Simulation summary

With DFT (r2SCAN), we obtain for Eu3AuO6 (P-1) a Pugh's ratio B/G of 2.34, a compressional wave velocity of 4.83 km s⁻¹, a speed of sound (transverse waves) of 2.52 km s⁻¹, an average acoustic velocity of 2.82 km s⁻¹, a Debye temperature θD of 346 K and a minimum lattice contribution to the thermal conductivity of 0.93 W/(m·K).